[PBE0-D3(BJ)/SMD//B3LYP-D4] Si–N bond cleavage by aqueous H2F3⁻ in the silicon nitride cluster model Si(NH2)2F-NHSiH3, 3 further explicit waters, etchant at 1 mol/L, associative path (remark: this method missed its lab check): G(reactant complex) − G(separated reactants) at 25 °C = 10.4 kJ/mol, Gibbs free energy change at 25 °C from the separated reactants to transition state 1 (Si-F bond-forming step) = 37.9 kJ/mol, relative free energy ΔG of the adduct IM1 at 25 °C (separated reactants taken as zero) = -34.8 kJ/mol, ΔG‡(TS2, H transfer) measured from the separated reactants at 25 °C = -22.9 kJ/mol, ΔG(separated reactants → adduct Int2) at 25 °C = -40.5 kJ/mol, Gibbs free energy of TS3 (Si-O bond formation) relative to the separated reactants at 25 °C = -9.7 kJ/mol
[r2SCAN-D4//ωB97X-D3(BJ)] O atom elimination from LaOBr upon gas-phase electron capture to leave the LaBr⁻ anion (remark: not checked against measurements): thermochemical threshold at 0 K = 6.74 eV
[DD-PBE0] O-site vacancy in amorphous quaternary In–Ga–Zn–O, In:Ga:Zn = 2:1:3, 162-atom sample no. 3, Fermi level at the conduction band minimum, against ½O2 (remark: a learned potential made the glass; not checked against measurements; a lower path may be missing): E_f + E_m (lowest formation energy, long-range migration barrier), q = +2 = 3.52 eV
[HSE06 + transition-state theory with r2SCAN prefactors] two H trapped at one O vacancy in amorphous In–Ga–Zn–O with an In:Ga:Zn cation ratio of 1:1:4, mean over sites (remark: a learned potential made the glass; not checked against measurements; a larger cell would probably lower r2SCAN's barrier at some sites): lg of the lowest-barrier 2 metal–H → H2 rate in s⁻¹, 0 charge state, 100 °C = -7.9, lg of the lowest-barrier 2 metal–H → H2 rate in s⁻¹, 0 charge state, 250 °C = -1.8, lg of the lowest-barrier 2 metal–H → H2 rate in s⁻¹, 0 charge state, 400 °C = 1.6
[r2SCAN] antipolar orthorhombic (Pbca) ZrO2 with Mg on 3.12% of the cation sites and compensating vacancies on 1.56% of the O sites, clamped to the polar phase's (111) plane at +1% biaxial strain, in its own lowest orientation, one quasi-random Zr31MgO63 cell (remark: not checked against measurements): pseudocubic lattice parameter, shortest axis = 5.077 Å, intermediate edge length of the pseudocubic cell = 5.124 Å, max(a_pc, b_pc, c_pc) = 5.298 Å
[RPBE on rescaled r2SCAN geometries] titanium nitride (TiN) (Fm-3m, #225), isolated 3.06 nm thick (111) slab, 25 atomic layers, both faces Ti-terminated, 300 K, current along [1-21] (remark: not checked against measurements): ballistic conductance per unit width = 27.2 G₀/nm, Sharvin conductance per unit area = 0.683 ×10¹⁵ S/m², ratio of ballistic conductance per cross-sectional area to that of the bulk = 0.543, bulk-normalized conductivity (CRTA, same τ as bulk) = 0.354, percentage of ballistic conductance carried by majority-spin electrons = 48 %
[a collision-limit estimate on ωB97M(2)//PBE0-D3(BJ)] gas-phase reaction AlMeCl2(NMe3) → AlMeCl2 + NMe3 (remark: not checked against measurements): log10 of the upper limit to the high-pressure-limit rate constant (s⁻¹) at 200 °C = 1.4, log10 of the upper limit to the high-pressure-limit rate constant (s⁻¹) at 300 °C = 4.4, log10 of the upper limit to the high-pressure-limit rate constant (s⁻¹) at 400 °C = 6.5
[ωB97M-V/SMD//B3LYP-D4] peracetic acid (PAA) oxidation of the Si–Si bond of the Si model cluster Si(OH)2F–SiH3 in aqueous solution, 3 further explicit waters, etchant at 1 mol/L, multistep oxidation (remark: this method missed its lab check): G(reactant complex) − G(separated reactants) at 25 °C = 14.3 kJ/mol, G(TS1) − ΣG(isolated reactants) at 25 °C (Si–O bond formation and 2 H transfers) = 51.2 kJ/mol, ΔG_IM relative to the sum of the isolated reactants (adduct intermediate, T = 25 °C) = 47.9 kJ/mol, G_rel of TS2 (Si–O formation + Si–Si scission + O–O scission + H transfer, 25 °C, zero at isolated reactants) = 64.8 kJ/mol, Gibbs free energy of the product complex relative to the separated reactants at 25 °C = -539.4 kJ/mol
[RPBE//r2SCAN+rVV10] fluorinated α-phase Al2O3(0001) with 10.2 F per square nanometre, reaction AlI3* → Al vacancy + AlI3(g) at a top Al atom (originally bonded to 3 F and 3 O), in a rebuilt form of the surface, 1.37 nm² cell (remark: not checked against measurements; a state may be metastable; the starting site has a lower form; the surface has many rebuilt forms, and lower ones may exist): E_des(etch product) = 1.14 eV
[r2SCAN + Boltzmann transport with a constant relaxation time] Ba3Pb5 (Cmcm), r2SCAN structure, axes b < a < c (remark: this method missed its lab check on Hall coefficients for a constant mean free path): ordinary R_H (B ∥ a, B → 0, 295 K) = 7.30 ×10⁻¹⁰ m³/C, weak-field ordinary Hall coefficient at 295 K with the magnetic field along the b axis = 11.8 ×10⁻¹⁰ m³/C, R_H (ordinary, B → 0, B ∥ c, T = 295 K, negative if electron-like) = -2.28 ×10⁻¹⁰ m³/C, direction-averaged ordinary low-field Hall coefficient R_H at 295 K (negative for electrons) = 5.61 ×10⁻¹⁰ m³/C
[ωB97X-D3(BJ)] pre-reaction complex of the gas-phase protolysis ZrF4 + HCOOH → Zr(HCOO)F3 + HF, singlet: length of the Zr–F bond that is cleaved in the reaction = 1.98 Å, Zr-F Mayer bond order (bond broken by the reaction) = 0.67, length of the H–O bond that is cleaved in the reaction = 1.00 Å, H-O Mayer bond order (bond broken by the reaction) = 0.88, separation of the zirconium and oxygen atoms between which the reaction forms a bond = 2.32 Å, MBO of the Zr–O bond that forms in the reaction = 0.28
[PBEsol on HSE06 geometries] gallium phosphide (GaP), phosphorus monovacancy (V_P), charge -2, spin 1/2, about C2 symmetry, nucleus: P with 4 Ga at 2.34 to 2.39 Å, 4.49 Å from the atom with the most spin, mean of 2 alike (remark: this charge is never the stable one): spin density integrated over the atom's Voronoi cell = 0.025 electrons
[r2SCAN on rescaled RPBE geometries] Co (Fm-3m), interstitial C, ferromagnetic, most stable site, C next to 6 Co, C taken from CH4 with release of H2 (remark: the same calculation in RPBE missed its lab check on heats of solution; this functional tends to overestimate metals' moments): energy of solution ΔE_sol (ZPE not included) = 2.92 eV, energy of solution E_sol corrected for zero-point vibrations using RPBE frequencies = 2.37 eV
[DD-RSH-CAM] tetragonal hafnium oxide, copper on the hafnium site (Cu_Hf) (remark: this charge state isn't settled): nearest-neighbour distance d_NN of Cu (neighbour: O), charge -2 = 1.98 Å, copper displacement from the lattice site in the -2 charge state = 0.29 Å, nearest-neighbour distance d_NN of Cu (neighbour: O), charge -3 = 2.22 Å, copper displacement from the lattice site in the -3 charge state = 0.04 Å
[ωB97X-D3(BJ)] gaseous TiMeCl2, name: dichloro(methyl)titanium: d(Ti–C) = 2.056 Å, centre-to-ligand Ti–Cl distance = 2.213 Å, angle between the Ti–C and Ti–Cl bonds = 116 degrees, Cl–Ti–Cl interatomic angle = 129 degrees
[r2SCAN] wurtzite ZnO (P63mc), Al on Zn's site next to Li on Zn's site, charge 0: Q_O (Bader, single atom at r = 1.1 Å from the defect centre) = -1.47 e, Q_O (Bader, single atom at r = 2.1 Å from the defect centre) = -1.30 e, average Bader charge of 2 O atoms 2.4 Å from the defect center = -1.44 e, average Bader charge of 2 Zn atoms 2.7 Å from the defect center = 1.28 e, Q_Zn (Bader, single atom at r = 2.8 Å from the defect centre) = 1.27 e, average Bader charge of 2 O atoms 3.1 Å from the defect center = -1.29 e